crystal; functional; mean electron mass [electron masses]
wurtzite-derived ZnSiN2; PBE+D3(BJ)+U; 0.34